Sr5Ca3Si4 (space group Pm), neutral Si vacancy (site 1 of 4), 24-atom cell, from the pure elements by HSE06 (remark: doubtful: it includes the strain energy of another functional's geometry) -> formation enthalpy 2.71 eV
manganese aluminum silicide Mn2Al3Si2 (space group Cm), neutral vacancy on the Al sublattice (V_{Al}) (site 3 of 3), pure-element reservoirs, 35-atom supercell by r²SCAN -> formation enthalpy 1.42 eV
MgSn3 (space group I4/mmm), neutral Mg vacancy, 32-atom cell, Mg-rich by HSE06 (remark: doubtful: it includes the strain energy of another functional's geometry) -> formation enthalpy 0.53 eV
AgTaO3 (silver tantalate) (space group R-3c), neutral vacancy on the Ta sublattice (V_{Ta}), pure-element reservoirs, 40-atom supercell by r²SCAN -> formation enthalpy 14.51 eV
copper zinc fluoride CuZnF5 (space group C2/c), neutral vacancy on the F sublattice (V_{F}) (site 1 of 3), pure-element reservoirs, 28-atom supercell by SevenNet-l3i5+D3(BJ) (machine-learned potential) (remark: not the ground state) -> formation enthalpy 1.29 eV
Zr8Ge2C3N3 (space group P-3m1), neutral C on the N site (C_{N}) (site 1 of 2), pure-element reservoirs, 48-atom supercell by r²SCAN+SOC (remark: doubtful: it includes the strain energy of another functional's geometry) -> formation enthalpy 1.37 eV
tungsten titanium molybdenum telluride W2TiMoTe8 (space group P-6m2), neutral Mo on the Te site (Mo_{Te}) (site 2 of 4), pure-element reservoirs, 36-atom supercell by r²SCAN+rVV10+SOC (remark: doubtful: it includes the strain energy of another functional's geometry) -> formation enthalpy 3.78 eV
yttrium gold aluminum silicide YAu2Al4Si (space group P4/nmm), neutral Al on the Au site (Al_{Au}) (8-fold site), pure-element reservoirs, 32-atom supercell by r²SCAN+SOC (remark: doubtful: it includes the strain energy of another functional's geometry) -> formation enthalpy 2.73 eV
FePd6Zn5 intermetallic (space group C2/m), neutral He in an interstitial position (He_{i}), pure-element reservoirs, 24-atom supercell by r²SCAN -> formation enthalpy 3.84 eV
TiTa intermetallic (space group P4/mmm), neutral vacancy on the Ta sublattice (V_{Ta}) (14-fold site), Ti-rich environment, 32 atoms per supercell by MACE-MPA-0 (machine-learned potential) -> formation enthalpy 1.95 eV
Nb4Hf3C2N5 (space group Cm), neutral vacancy on the N sublattice (V_{N}) (site 3 of 5), pure-element reservoirs, 42-atom supercell by HSE06 (remark: doubtful: it includes the strain energy of another functional's geometry) -> formation enthalpy 2.88 eV
yttrium scandium indium nitride Y3Sc2InN6 (space group P-3m1), neutral vacancy on the N sublattice (V_{N}) (next to 3 Sc and 3 Y), pure-element reservoirs, 48-atom supercell by SevenNet-l3i5+D3(BJ) (machine-learned potential) -> formation enthalpy 4.02 eV
ScAsTe (space group P4/nmm), neutral vacancy on the Te sublattice (V_{Te}), pure-element reservoirs, 24-atom supercell by optB88-vdW (remark: doubtful: it includes the strain energy of another functional's geometry) -> formation enthalpy 1.65 eV
CsRb3Cd2Sn2 (space group Pm), neutral Cs-on-Rb antisite (site 1 of 3), 32-atom cell, from the pure elements by MACE-MPA-0 (machine-learned potential) -> formation enthalpy 0.01 eV
Sc2HfZr4Ti (space group P4/mmm), neutral Ti-on-Sc antisite (next to 4 Hf and 8 Zr), 32-atom cell, from the pure elements by PBEsol -> formation enthalpy 0.11 eV
Pb2SeTe (space group Pmm2), neutral Te interstitial, 32-atom cell, from the pure elements by HSE06 (remark: doubtful: it includes the strain energy of another functional's geometry) -> formation enthalpy 1.38 eV
Sc6Sb2As3Te (space group C2/m), neutral Sc interstitial (Sc_{i}), pure-element reservoirs, 36-atom supercell by r²SCAN+SOC (remark: doubtful: it includes the strain energy of another functional's geometry) -> formation enthalpy 3.29 eV
CsKMg2Sb2 (space group P4mm), neutral Cs vacancy, 24-atom cell, from the pure elements by HSE06 (remark: doubtful: it includes the strain energy of another functional's geometry) -> formation enthalpy 2.13 eV
TiV4Cr intermetallic (space group C2/m), neutral C in an interstitial position (C_{i}), pure-element reservoirs, 24-atom supercell by r²SCAN -> formation enthalpy -1.63 eV
ordered In0.5Ga0.5P0.5As0.5 (space group R3m), neutral vacancy on the Ga sublattice (V_{Ga}) (site 4 of 4), pure-element reservoirs, 48-atom supercell by r²SCAN -> formation enthalpy 3.93 eV
barium lutetium bismuth oxide Ba2LuBiO6 (space group C2/m), neutral vacancy on the Ba sublattice (V_{Ba}), pure-element reservoirs, 30-atom supercell by optPBE-vdW (remark: doubtful: it includes the strain energy of another functional's geometry) -> formation enthalpy 9.12 eV
Ca2Ni3GaGe4 (space group P-4m2), neutral Ni vacancy (4-fold site), 30-atom cell, from the pure elements by PBEsol -> formation enthalpy 0.82 eV
SrRuSi3 (space group I4mm), neutral Si vacancy (4-fold site), 25-atom cell, from the pure elements by PET-OMat-S (machine-learned potential) -> formation enthalpy 1.94 eV
Mg2ScZn9 intermetallic (space group C2/m), neutral B in an interstitial position (B_{i}), pure-element reservoirs, 36-atom supercell by LDA (remark: doubtful: it includes the strain energy of another functional's geometry) -> formation enthalpy 2.16 eV